Calculations on the gas-phase ligand exchange Cu(acac)2 + AlH(CH3)2 → CuH(acac) + Al(acac)(CH3)2 (acac: acetylacetonate) with PW6B95-D3(BJ)//ωB97X-D3(BJ) (remark: not checked against measurements) yield a transition-state enthalpy at 298 K (relative to the separated reactants, doublet path, step 2 of 2) of -116.3 kJ/mol.